Calculations on the (10-11) surface of PtNi2Ge4 [R-3m] (9.8 Å film) with DFT-r2SCAN yield a work function of 4.80 eV. Calculations on the point defect $\mathrm{V_{Mo}}^{0}$ (next to 6 Nb and 2 Ta) in ordered Ta$_{0.25}$Nb$_{0.75}$Mo [No. 47] (32-atom cell, μ$_i$ = μ$_i$(pure element)) with SevenNet-0 (machine-learned potential) yield an energy of formation of 2.41 eV. With SOGGA, we obtain for the point defect $\mathrm{Pb_{As}}$ in Sb$_2$AsS$_2$ [No. 12] (1 of 6 replaced) (remark: doubtful: it includes the strain energy of another functional's geometry) a ΔE$_{sub}$ of 0.93 eV. With optB88-vdW, we obtain for a neutral Ta vacancy in ScHfTaO6 [P42nm] (36-atom cell) a net spin magnetisation per cell of 5 μB and a largest atomic spin magnetic moment of 1.072 μB. With MS-PBEl, we obtain for Hf2VTe6 [P-1] a DOS within ~0.4 eV of E$_F$ of 0.346 states/eV per atom, a spin polarization P close to the Fermi level of 38.11 % and a largest atomic spin magnetic moment of 1.794 μB. With PET-OMat-S (machine-learned potential), we obtain for the (010) surface plane of Sc$_2$Ge$_2$Se$_5$ [No. 8] (5.5 Å slab) an E$_{surf}$ of 0.13 J/m2. Calculations on the point defect $\mathrm{Sc_{Y}}$ in a sheet of Y$_2$CI$_2$ (1 of 14 replaced) with DFT-r2SCAN yield a ΔE$_{sub}$ of 0.42 eV. Calculations on a (110)-oriented slab of Sr$_4$Mg$_3$Ag (around 11 Å in thickness, indices relative to the ordered structure's axes, outermost Sr exchanged for Ca) with DFT-PBEsol yield a work function of 2.89 eV.